Simulation summary

* C13H14O4 [P-1]: r2SCAN+rVV10 DOS effective mass md* of the conduction band 15 m_e, conduction band effective density of states Nc at 300 K 1.5e+21 per cm³, CB1–CB2 separation 0.16 eV, hole effective mass mp* 6.9 m_e, mdh* 8.1 m_e, effective DOS Nv (T = 300 K) 5.8e+20 per cm³